Crystal & Space group & Theory & Mean sound velocity (Debye average) [km s⁻¹] & Fastest elastic wave speed in any crystal direction [km s⁻¹] & Minimum acoustic velocity v_min over all propagation directions [km s⁻¹] & Polycrystalline acoustic impedance [MRayl] & Minimum lattice thermal conductivity at room temperature (Cahill model) [W/m-K] \\
\hline
spinel mercury indium sulfide & - & DFT (r2SCAN) & 2.22 & 4.66 & 1.38 & 24.2 & 0.53 \\
SnB4O7 & Pmn21 & DFT (r2SCAN) & 5.85 & 8.92 & 4.83 & 37.3 & 1.72 \\
phenacite-type zinc germanate & - & DFT (r2SCAN) & 2.78 & 6.87 & 2.24 & 27.8 & 0.93 \\
Cu2Mg(PO4)2 & #14 & r2SCAN+U & 3.89 & 7.96 & 3.03 & 22.7 & 1.18 \\
CaV3O8 & #11 & r2SCAN+U & 3.98 & 7.90 & 2.63 & 22.7 & 1.18 \\
Be5Te3Se2 & C2 & DFT (r2SCAN) & 3.47 & 5.50 & 2.70 & 24.9 & 0.78 \\
CaP (calcium monophosphide) & #189 & DFT (r2SCAN) & 4.27 & 6.81 & 3.72 & 16.0 & 0.84 \\
PbGe2O6 & #162 & DFT (r2SCAN) & 3.97 & 6.91 & 3.31 & 49.5 & 1.27 \\
AsN9 & #14 & DFT (r2SCAN) & 1.73 & 3.15 & 1.18 & 6.0 & 0.52 \\